Simulation summary

r2SCAN+rVV10 gives a (211)-oriented Ca4As2S surface (No. 122) a surface energy σ of 0.92 J/m^2.
r2SCAN+U gives a (013)-oriented Na2MgCrF7 surface (No. 74) a surface energy σ of 0.72 J/m^2.
r2SCAN meta-GGA gives the (131) surface of TiNbOs (Cmcm) a surface energy σ of 2.71 J/m^2.
r2SCAN+rVV10 predicts that a (101)-oriented CsI4 surface (No. 14) has a surface energy σ of 0.17 J/m^2.
r2SCAN meta-GGA gives a (110)-oriented Cu2GeSeS2 surface (No. 36) a surface energy σ of 0.41 J/m^2.
DFT (PBEsol) gives a (10-11)-oriented δ′-NbN surface (No. 194) a surface energy σ of 2.48 J/m^2.
r2SCAN+rVV10 predicts that the (110) surface of Ba2HfTiO6 (P4mm) has a surface energy σ of 1.39 J/m^2.
r2SCAN+rVV10 gives a (001)-oriented TlHgAsS3 surface (No. 64) a surface energy σ of 0.23 J/m^2.